Simulation summary

## CaCrO4 in I41/amd
r²SCAN's bands and phonons, by Fröhlich's formula results
Fröhlich coupling α of the more strongly coupled carrier, with r2SCAN's phonons: 6.0

## BaBe(PO4)F in Cc
r²SCAN's bands and phonons, by Fröhlich's formula results
Fröhlich coupling α of the more strongly coupled carrier, with r2SCAN's phonons: 16.7